Calculated properties

Si2MoWO10 in No. 2 was studied in DFT (r2SCAN), where its volume per atom equals 12.5 A^3/atom.
Within DFT (PBEsol), Cs5AgBr4 in I4/mmm is found to have a volume per atom of 47.2 A^3/atom.